GaBN₂ (R3m, No. 160), under an applied pressure of 5 GPa / r²SCAN / volume: 8.5 Å³/atom
TiPtNi₂Si₄ (titanium platinum nickel silicide) (Pm, No. 6), under an applied pressure of 10 GPa / LDA / longest distance from Pt to its first shell of neighbours: 2.952 Å / change in volume: -5.773 %
Cd₆S₅Se (P4̄m2, No. 115) / HSE06+D3(BJ) / calculated smallest direct gap: 2.001 eV
NbS₂ (niobium sulfide), 2D sheet / revPBE / calculated band gap: 0.00 eV
Mo₃TiSe₈ (molybdenum titanium selenide) (Pmm2, No. 25) / SCAN (remark: doubtful: it includes the strain energy of another functional's geometry) / formation energy: -0.74 eV/atom
NbW₃S₈ (niobium tungsten sulfide) (Pmm2, No. 25), ε_[001] = +2.4%, uniaxial / PBE+D3(BJ) / longest distance from S to its first shell of neighbours: 2.472 Å / mean transverse strain: -0.356 %
SnVS₄ (tin vanadium sulfide) (P6̄m2, No. 187) / PBE+D3(BJ) / density: 4.362 g/cm³ / mean distance to the nearest neighbour: 2.484 Å / lattice constant a: 3.390 Å / lattice constant c: 11.39 Å / mean distance from the Sn site to its 6 nearest neighbours: 2.558 Å
TiSn3S8, sheet / PBEsol / ionization potential: 6.39 eV
BaSrCrO₃ (barium strontium chromium oxide) (Imm2, No. 44) / CHGNet 0.3.0 (machine-learned potential) (remark: not the ground state; doubtful: it relaxed to a cell whose proportions differ from the given one's by over 8%) / bulk modulus: 81 GPa
zinc blende ZnO / revPBE / shear modulus (Hill average): 40.28 GPa / Young's modulus (Hill average): 108.9 GPa / elastic constant C11: 149.5 GPa / elastic constant C12: 109.0 GPa / elastic constant C44: 63.70 GPa [experiment: ZnO (P63mc): Young's modulus = 123.5 GPa (polycrystal, 298 K); ZnO (wurtzite, P63mc): shear modulus = 44 GPa (ceramic)]
Co₇Cu intermetallic (C2/m, No. 12), ε_[001] = -1%, uniaxial / vdW-DF-C09 / magnetic moment: 1.39 μB/atom
LaCuS₂ (lanthanum copper sulfide) (P2₁/c, No. 14), ε_[010] = +2%, uniaxial / MS2 / calculated smallest direct gap: 1.357 eV
CoAl3 (P4/mmm) / r²SCAN / density of states within about 0.2 eV of the Fermi level: 0.404 states/eV per atom
trigonal Te (P3121) / PBE+D3(BJ) / bulk modulus: 37 GPa [experiment: bulk modulus = 23.02 GPa (hexagonal)]
AgCuAl2 (P4/mmm) / PBE / density of states within about 0.2 eV of the Fermi level: 0.351 states/eV per atom / mean Fermi velocity: 9.173 10⁵ m/s
GaAlO₃ (gallium aluminum oxide) (R3m, No. 160), -1% equibiaxial strain in (0001) / PBEsol / electron effective mass: 0.33 m_e
MoSSe, sheet, +2% biaxial strain in its plane / Stillinger-Weber (force field) (remark: without LO-TO splitting) / highest zone-center phonon: 479 cm-1
Tl₂SiBrI₅ (I4mm, No. 107) / PBEsol / density: 6.196 g/cm³ / mean distance to the nearest neighbour: 2.791 Å / lattice constant a: 7.681 Å / lattice constant c: 10.46 Å / mean distance from the Tl site to its 12 nearest neighbours: 3.803 Å
Ag₂Nb₃S₆Te (Amm2, No. 38) / PBEsol / lattice constant a: 8.167 Å / lattice constant b: 9.793 Å / lattice constant c: 5.662 Å / density: 5.973 g/cm³ / mean distance to the nearest neighbour: 2.466 Å
hexagonal diamond Si (P63/mmc), +1.2% biaxial strain in the (0001) plane / HSE06 / calculated smallest direct gap: 1.484 eV [experiment: unstrained Si (Fd-3m): smallest direct gap = 3.5 eV (298 K, at zone centre)]
CsAgF₂ (cesium silver fluoride) (P4/mmm, No. 123) / PBEsol / lowest optical phonon at the zone centre (negative if imaginary): -171.0 cm⁻¹
Pr₂CuS₄ (praseodymium copper sulfide) (I4/mmm, No. 139), under an applied pressure of 1 GPa / MACE-MPA-0 (machine-learned potential) / volume: 21.4 Å³/atom
Ga₄AlAs₄Sb (Imm2, No. 44) / PBE0 / calculated band gap: 1.42 eV
Cu₃Sc₂AlO₆ (copper scandium aluminum oxide) (C2/m, No. 12) / PBE / volume: 12.1 Å³/atom
Nb2TiO6 (P-3m1) / r²SCAN+rVV10 / density of states within about 0.2 eV of the Fermi level: 0.928 states/eV per atom / spin polarisation near the Fermi level: 6.88 % / largest spin moment on one atom: 0.652 μB
Mg₂CdCo₃O₆ (magnesium cadmium cobalt oxide) (R3, No. 146) / MACE-MPA-0 (machine-learned potential) (remark: not the ground state) / lowest optical phonon at the zone centre (negative if imaginary): 80.58 cm⁻¹
MnFePtNi intermetallic (Pmmm, No. 47), ε_[100] = +1.6%, uniaxial / SevenNet-l3i5 (machine-learned potential) / energy relative to the unstrained cell: 1.641 meV/atom / uniaxial stress, positive in tension: 2.682 GPa
GeSnO₃ (Amm2, No. 38), under an applied pressure of 7.5 GPa / HSEsol / calculated band gap: 2.90 eV
MnP-type FeAs (Pnma, No. 62) / AM05 (remark: not the ground state) / magnetic moment: 0.24 μB/atom
C54 TiSi₂ (Fddd, No. 70), ε_[100] = +2.4%, uniaxial / PET-OMAD-S (machine-learned potential) / energy relative to the unstrained cell: 6.811 meV/atom / uniaxial stress, positive in tension: 6.446 GPa
GaAlN2 (P3m1), +0.5% biaxial strain in the (0001) plane / PW91 (remark: doubtful: it includes the strain energy of another functional's geometry) / energy relative to the unstrained cell: -3.910 meV/atom
Pb₂ZrSnO₆ (lead zirconium tin oxide) (P4/mmm, No. 123) / PW91 / calculated band gap: 2.42 eV